r2SCAN + SOC predicts that holes in C12H12CdN12 (space group P-1) (remark: The holes are so heavy that they may hop rather than move in bands, which the calculation assumes) has a Seebeck coefficient at 600 K (doping 1e+18 per cm³) of 807 μV/K, a Seebeck coefficient at 600 K (doping 1e+19 per cm³) of 609 μV/K, a Seebeck coefficient at 600 K (doping 1e+20 per cm³) of 411 μV/K and a Seebeck coefficient at 600 K (doping 1e+21 per cm³) of 219 μV/K.
HSE06 + SOC predicts that electrons in the conduction band of X2-Sc2SiO5 (space group C2/c) has a Seebeck coefficient at 600 K (doping 1e+18 per cm³) of -735 μV/K, a Seebeck coefficient at 600 K (doping 1e+19 per cm³) of -537 μV/K, a Seebeck coefficient at 600 K (doping 1e+20 per cm³) of -338 μV/K and a Seebeck coefficient at 600 K (doping 1e+21 per cm³) of -141 μV/K.
HSE06 + SOC gives electrons in the conduction band of orthorhombic MgTeO3 (space group Pnma) a Seebeck coefficient at 600 K (doping 1e+18 per cm³) of -738 μV/K, a Seebeck coefficient at 600 K (doping 1e+19 per cm³) of -540 μV/K, a Seebeck coefficient at 600 K (doping 1e+20 per cm³) of -342 μV/K and a Seebeck coefficient at 600 K (doping 1e+21 per cm³) of -149 μV/K.
r2SCAN + SOC gives electrons in the conduction band of monoclinic CaV2O2F8 (space group C2/m) (remark: The electrons are so heavy that they may hop rather than move in bands, which the calculation assumes) a Seebeck coefficient at 600 K (doping 1e+18 per cm³) of -846 μV/K, a Seebeck coefficient at 600 K (doping 1e+19 per cm³) of -647 μV/K, a Seebeck coefficient at 600 K (doping 1e+20 per cm³) of -449 μV/K and a Seebeck coefficient at 600 K (doping 1e+21 per cm³) of -249 μV/K.
r2SCAN + SOC gives electrons in Mg2Ta2O7 (space group P-1) a Seebeck coefficient at 600 K (doping 1e+18 per cm³) of -737 μV/K, a Seebeck coefficient at 600 K (doping 1e+19 per cm³) of -539 μV/K, a Seebeck coefficient at 600 K (doping 1e+20 per cm³) of -343 μV/K and a Seebeck coefficient at 600 K (doping 1e+21 per cm³) of -163 μV/K.
hybrid DFT (HSE06) gives electrons in the conduction band of perovskite NdScO3 a Seebeck coefficient at 600 K (doping 1e+18 per cm³) of -778 μV/K, a Seebeck coefficient at 600 K (doping 1e+19 per cm³) of -580 μV/K, a Seebeck coefficient at 600 K (doping 1e+20 per cm³) of -382 μV/K and a Seebeck coefficient at 600 K (doping 1e+21 per cm³) of -192 μV/K.
HSE06 + SOC gives electrons in BiAsO4 (space group I41/a) a Seebeck coefficient at 600 K (doping 1e+18 per cm³) of -662 μV/K, a Seebeck coefficient at 600 K (doping 1e+19 per cm³) of -464 μV/K, a Seebeck coefficient at 600 K (doping 1e+20 per cm³) of -270 μV/K and a Seebeck coefficient at 600 K (doping 1e+21 per cm³) of -104 μV/K.
HSE06 + SOC predicts that electrons in the conduction band of monoclinic InP3O9 (space group Cc) has a Seebeck coefficient at 600 K (doping 1e+18 per cm³) of -515 μV/K, a Seebeck coefficient at 600 K (doping 1e+19 per cm³) of -319 μV/K and a Seebeck coefficient at 600 K (doping 1e+20 per cm³) of -140 μV/K.
HSE06 + SOC predicts that free holes in orthorhombic Sr(OH)2·H2O (space group Pmc21) has a Seebeck coefficient at 600 K (doping 1e+18 per cm³) of 779 μV/K, a Seebeck coefficient at 600 K (doping 1e+19 per cm³) of 580 μV/K, a Seebeck coefficient at 600 K (doping 1e+20 per cm³) of 383 μV/K and a Seebeck coefficient at 600 K (doping 1e+21 per cm³) of 194 μV/K.
r2SCAN + SOC predicts that holes in CuGa3As2Se2 (space group P-4m2) (remark: The undoped crystal's own electrons and holes change the coefficient by 10 μV/K or more up to 10¹⁹ per cm³ at 600 K and up to 10²⁰ at 900 K, and the second set's often at heavier doping and lower temperature too. Those values, of which some even have their sign reversed, hang on the gap, and on giving electrons and holes the same relaxation time. r2SCAN usually makes a gap too narrow. HSE06 gives these bands a gap of 0.91 eV) has a Seebeck coefficient at 600 K (doping 1e+18 per cm³) of -79 μV/K, a Seebeck coefficient at 600 K (doping 1e+19 per cm³) of 388 μV/K, a Seebeck coefficient at 600 K (doping 1e+20 per cm³) of 256 μV/K and a Seebeck coefficient at 600 K (doping 1e+21 per cm³) of 110 μV/K.
r2SCAN + SOC gives electrons in the conduction band of cubic ordered CdTe0.875Se0.125 (space group F-43m) a Seebeck coefficient at 600 K (doping 1e+18 per cm³) of -291 μV/K and a Seebeck coefficient at 600 K (doping 1e+19 per cm³) of -125 μV/K.
r2SCAN + SOC gives electrons in BaY2S4 (space group Pnma) a Seebeck coefficient at 600 K (doping 1e+18 per cm³) of -521 μV/K, a Seebeck coefficient at 600 K (doping 1e+19 per cm³) of -325 μV/K and a Seebeck coefficient at 600 K (doping 1e+20 per cm³) of -145 μV/K.
HSE06 + SOC gives electrons in the conduction band of orthorhombic K2NiAs2 (space group Cmcm) a Seebeck coefficient at 600 K (doping 1e+18 per cm³) of -584 μV/K, a Seebeck coefficient at 600 K (doping 1e+19 per cm³) of -386 μV/K, a Seebeck coefficient at 600 K (doping 1e+20 per cm³) of -196 μV/K and a Seebeck coefficient at 600 K (doping 1e+21 per cm³) of -86 μV/K.
r2SCAN + SOC predicts that free holes in monoclinic ordered In0.5Al0.5S (space group C2/c) (remark: The undoped crystal's own electrons and holes change the coefficient by 10 μV/K or more up to 10¹⁸ per cm³ at 600 K and up to 10¹⁹ at 900 K, and the second set's often at heavier doping and lower temperature too. Those values hang on the gap, and on giving electrons and holes the same relaxation time. r2SCAN usually makes a gap too narrow. HSE06 gives these bands a gap of 0.92 eV) has a Seebeck coefficient at 600 K (doping 1e+18 per cm³) of 652 μV/K, a Seebeck coefficient at 600 K (doping 1e+19 per cm³) of 470 μV/K, a Seebeck coefficient at 600 K (doping 1e+20 per cm³) of 274 μV/K and a Seebeck coefficient at 600 K (doping 1e+21 per cm³) of 96 μV/K.
HSE06 + SOC predicts that electrons in the conduction band of orthorhombic perovskite ZnGeO3 has a Seebeck coefficient at 600 K (doping 1e+18 per cm³) of -414 μV/K, a Seebeck coefficient at 600 K (doping 1e+19 per cm³) of -223 μV/K and a Seebeck coefficient at 600 K (doping 1e+20 per cm³) of -75 μV/K.
HSE06 + SOC predicts that electrons in the conduction band of monoclinic Sr2BiInO6 (space group P21/c) has a Seebeck coefficient at 600 K (doping 1e+18 per cm³) of -475 μV/K, a Seebeck coefficient at 600 K (doping 1e+19 per cm³) of -280 μV/K and a Seebeck coefficient at 600 K (doping 1e+20 per cm³) of -112 μV/K.